Calculated properties

formula & symmetry & functional & shear modulus G [GPa] & elastic modulus (E) [GPa] & Poisson's ratio & density [g/cm³] & K [GPa] & universal anisotropy \\
\hline
orthorhombic B6 Sc1 Ta4 & Cmmm & r2SCAN & 228 & 537 & 0.18 & 11.6 & 275 & 0.10 \\